{"formula": "orthorhombic FeMgPd6", "sg": "Cmmm", "xc": "DFT-r2SCAN", "total magnetic moment per atom [μ_B/atom]": 0.61}